DFT results

Calculations on an atomically thin sheet of BN (space group P-6m2) (3L) with DFT-r2SCAN yield an E_vac − E_VBM of 6.01 eV.
With r²SCAN+rVV10, we obtain for the (11-20) surface of MoSi3C4 (space group P3m1) (6.2 Å film) an E_vac − E_VBM of 5.06 eV.
With PW91+U, we obtain for a (11-20)-oriented ordered Cd0.5Zn0.5S surface (space group R3m) (t_film = 8.0 Å) an E_vac − E_VBM of 6.25 eV.
With r²SCAN+D3(BJ), we obtain for a (001)-oriented rock-salt NaF surface (space group Fm-3m) (t_film = 11.3 Å) an E_vac − E_VBM of 7.21 eV.
With LAK, we obtain for a (11-20)-oriented PbCdSeTe surface (space group P3m1) (t_film = 4.6 Å) an E_vac − E_VBM of 5.28 eV.
With HSE06@PBE, we obtain for an atomically thin sheet of MoWSe3Te (space group C2/m) (1-layer) (remark: doubtful) an E_vac − E_VBM of 5.38 eV.
With RPBE+D3, we obtain for a (010)-oriented Ga3PAs2 surface (space group Imm2) (t_film = 5.9 Å) an E_vac − E_VBM of 5.07 eV.
With DFT-r2SCAN, we obtain for a (11-20)-oriented Bi2SnZn surface (space group R3m) (t_film = 4.6 Å) an E_vac − E_VBM of 4.54 eV.
Calculations on a (11-20)-oriented SnGeSi4 surface (space group P3m1) (film thickness: 4.0 Å, termination: H) with HSE06@PBE yield an E_vac − E_VBM of 5.43 eV.
With HSE06@PBE, we obtain for a (10-10)-oriented 2H-AlN surface (t_film = 10.9 Å) an E_vac − E_VBM of 6.55 eV. When AlN (P63mc) is measured, the ionisation energy is 9.5 eV (air-exposed epitaxial film, unchanged after sputter and anneal, synchrotron ARUPS).
With DFT-PBEsol, we obtain for a (0001)-oriented 4H-Ge surface (film thickness: 19.7 Å, termination: H) an E_vac − E_VBM of 4.19 eV.
With PBE+D3(BJ), we obtain for the (110) surface of antifluorite Mg2Sn (space group Fm-3m) (9.5 Å film) an E_vac − E_VBM of 3.63 eV.
With DFT-PBE, we obtain for the (11-20) surface of Cd2SSe (space group P3m1) (8.6 Å film) an E_vac − E_VBM of 5.97 eV.
With DFT (LDA), we obtain for an atomically thin sheet of MoO2Br2 (space group Cc) (1-layer) an E_vac − E_VBM of 6.79 eV.
Calculations on a (110)-oriented zinc-blende BAs surface (t_film = 15.3 Å) with r²SCAN+D3(BJ) yield an E_vac − E_VBM of 5.29 eV.
With DFT-PBE, we obtain for the (001) surface of Sc4InN5 (space group I4/m) (9.1 Å film) an E_vac − E_VBM of 3.94 eV.
With DFT-PBE, we obtain for a (110)-oriented cubic HgTe surface (space group F-43m) (t_film = 11.7 Å) an E_vac − E_VBM of 4.94 eV. As measured, HgTe (F-43m) has an ionisation energy of 5.5 eV (photoelectric threshold).
Calculations on a sheet of SnPbSSe with DFT (LDA) (remark: doubtful) yield an E_vac − E_VBM of 4.80 eV.
With PBE+D3, we obtain for the (010) surface of GeSiO4 (space group Pc) (15.3 Å film) an E_vac − E_VBM of 6.74 eV.
Calculations on a (010)-oriented ordered In0.75Al0.25P surface (space group Cm) (t_film = 4.1 Å) with HSE06@PBE yield an E_vac − E_VBM of 5.99 eV.
Calculations on a (11-20)-oriented SnCdP2 surface (space group R3m) (t_film = 8.5 Å) with PBE+D3(BJ) yield an E_vac − E_VBM of 5.07 eV.
With DFT-PBEsol, we obtain for a (11-20)-oriented ordered Hg0.5Zn0.5Se surface (space group P3m1) (t_film = 8.3 Å) an E_vac − E_VBM of 5.64 eV.
Calculations on an atomically thin sheet of SnSb2Se2Te2 (space group R3m) (1-layer) with rev-vdW-DF2 (remark: doubtful) yield an E_vac − E_VBM of 4.71 eV.
With DFT-PBE, we obtain for a (001)-oriented monoclinic HfO2 surface (t_film = 10.3 Å) an E_vac − E_VBM of 7.12 eV.